DFT results

RhMn3Ag2 [Amm2]
functional: r2SCAN
remark: not the ground state
formation energy: -0.03 eV/atom